Calculated properties

Q: What does r2SCAN meta-GGA give for B diffusion within the Σ5 symmetric tilt grain boundary with (310) boundary plane and [001] tilt axis in fcc Cu (remark: this method missed its lab check)?
A: The activation energy for migration of interstitial B along [001] is 1.07 eV and the activation energy for migration of interstitial B along [13̄0] is 1.55 eV.